DFT results

compound, system, method, remark, result
beta-Si₃N₄, "Au incorporated on the Si sublattice, charge +1, spin 1, about C1 symmetry, nucleus: N with 2 Si at 1.76 to 1.77 Å and 1 Au at 1.94 Å, with the most spin", r2SCAN on HSE06 geometries, "the sign means little, as η is near 1", quadrupole coupling eQVzz/h of ¹⁴N -1.65 MHz
sinoite (Si₂N₂O), "Fe incorporated on the Si sublattice, charge +1, spin 3/2, about C1 symmetry, nucleus: N with 2 Si at 1.75 to 1.76 Å and 1 Fe at 1.79 Å, 1.79 Å from the atom with the most spin", r2SCAN on HSE06 geometries, the ground state is unsure, quadrupole coupling eQVzz/h of ¹⁴N 1.58 MHz; net spin on the atom (in its Voronoi cell) 0.157 electrons
baddeleyite-type HfO₂, "N–N complex (N_O–N_O), charge +2, spin 1, on the O site with 3 Hf at a mean 2.08 Å and the O site with 3 Hf at a mean 2.08 Å, about C1 symmetry, nucleus: N with 1 N at 1.27 Å and 2 Hf at 2.22 to 2.26 Å, part of the defect and with the most spin", r2SCAN on HSE06 geometries, "the sign means little, as η is near 1", quadrupole coupling eQVzz/h of ¹⁴N 0.94 MHz
Ga1 N1, "F interstitial, charge 0, spin 1/2, about Cs symmetry, nucleus: N with 4 Ga at 1.93 to 1.97 Å, 2.72 Å from the atom with the most spin", r2SCAN on HSE06 geometries, this charge is never the stable one, quadrupole coupling eQVzz/h of ¹⁴N 0.23 MHz; net spin on the atom (in its Voronoi cell) 0.086 electrons
Al1 N1, "interstitial N, charge +2, spin 1/2, about C1 symmetry, nucleus: N with 4 Al at 1.82 to 1.91 Å, 2.84 Å from the atom with the most spin", DD-PBE0 on HSE06 geometries, "the sign means little, as η is near 1", quadrupole coupling eQVzz/h of ¹⁴N 0.35 MHz